Q: What does DFT (r2SCAN) give for an O vacancy near the interface of GeO2 on Ge(001) (5.1 Å into the amorphous GeO2 from interface 2, total charge 0, reaction: Ge-Ge + a free H atom → Ge• + H-Ge, or a bridge of H) (remark: one path at one site in one model; a doubtful saddle; may include a change elsewhere in the stack; no saddle lies above both ends; not checked against measurements)?
A: The energy of the transition state relative to the neutral site alone and a free H atom is -0.12 eV.